Calculated properties

We ran GGA-PBEsol on a (001) surface slab of intermetallic Ta5Mo2 (slab thickness ca. 14 Å, Miller indices {310} in the underlying cubic lattice, Hf substitution at the outermost Ta positions) and found that its work function is 3.5 eV. We ran r²SCAN on the (101) face of intermetallic RhCo2Ni2Al5 in P4/mmm, No. 123 (slab thickness = 8.4 Å) (remark: doubtful) and found that its work function is 4.2 eV. When the (110) surface of Ta8Ir in I4/mmm (20.5 Å film) is calculated with HSE, the work function is 5.0 eV. We ran vdW-DF-C09 on the (110) surface of half-Heusler HfPtPb in F-43m (6.8 Å film) and found that its work function is 4.3 eV. We ran r2SCAN+rVV10 on the (100) surface of LaRhNiSnAs in P4/nmm (6.4 Å film) (remark: doubtful: the cell's symmetry or starting geometry may have kept it from a lower structure) and found that its work function is 4.0 eV. When a (010) surface slab of Ni3AsS (approximately 13 Å thick, indexed in the ordered unit cell, with Te on the outermost S sites) is calculated with GGA-PBEsol, the work function is 4.4 eV. When the (001) surface of TiNb4 in C2/m (8.3 Å film) is calculated with r²SCAN, the work function is 3.6 eV. We ran r²SCAN on the (10-10) surface of CaPd2NiGa4 in R-3m (4.8 Å film) and found that its work function is 4.1 eV. We ran r²SCAN on the Sb_Zr defect in a sheet of zirconium niobium selenide ZrNbSe4 (substituted fraction x = 1/6) and found that its work function is 5.4 eV. We ran TM on a (001) film of PtN2 (about 12 Å thick) and found that its work function is 4.9 eV. When a (100) surface slab of intermetallic Pt2ZnGa2 (approximately 14 Å thick, indexed in the ordered unit cell, with Al on the outermost Ga sites) is calculated with HSE, the work function is 4.8 eV. When the (0001) face of intermetallic Fe4Co3 in R-3m, No. 166 (slab thickness = 17.0 Å) is calculated with GGA-PBEsol, the work function is 4.1 eV. When the (010) surface of Co2Hf3Ge4 in C2/m (6.0 Å film) is calculated with HSEsol (remark: doubtful), the work function is 4.4 eV. We ran DFT-LDA on the (001) surface of Ni2SnSb in Pmmn (13.5 Å film) and found that its work function is 4.6 eV. We ran HSE on the (100) face of hafnium titanium nitride HfTi2N in Cmmm, No. 65 (slab thickness = 11.4 Å) and found that its work function is 4.4 eV. When the (010) face of titanium boride Ti3B4 in Immm, No. 71 (slab thickness = 4.8 Å) is calculated with GGA-PBEsol, the work function is 4.4 eV. When the (110) face of intermetallic VCr in Imma, No. 74 (slab thickness = 7.0 Å) is calculated with DFT-LDA, the work function is 3.9 eV. When the (11-20) surface of LaScNi2Ga2 in P-3m1 (8.5 Å film) is calculated with GGA-PBEsol, the work function is 3.8 eV. We ran HSE on a (100) surface slab of intermetallic CoCu2Al4 (approximately 12 Å thick, indexed in the ordered unit cell, with Mg on the outermost Al sites) and found that its work function is 3.6 eV. We ran GGA-PBEsol on the (100) surface of UCu2Ge2 in I4/mmm (6.0 Å film) and found that its work function is 4.1 eV. Experiment gives Sr (Fm-3m) a work function of 2.74 eV (mean of literature values, surface cleanliness less certain). We ran r²SCAN on the (111) surface of Sr in Im-3m (5.4 Å film) and found that its work function is 2.3 eV. We ran r²SCAN on the (100) face of calcium platinum palladium phosphide Ca2Pt2Pd2P3 in I-4m2, No. 119 (slab thickness = 6.1 Å) and found that its work function is 4.2 eV. We ran GGA-PBEsol on the (11-20) face of ruthenium cobalt lead oxide RuCoPbO6 in P312, No. 149 (slab thickness = 10.1 Å) and found that its work function is 5.9 eV. We ran r²SCAN on a (001) surface slab of intermetallic Ti4Nb2Mo (approximately 12 Å in thickness, {11-20}-oriented in the parent hexagonal frame, tantalum in place of the outermost niobium) and found that its work function is 4.0 eV.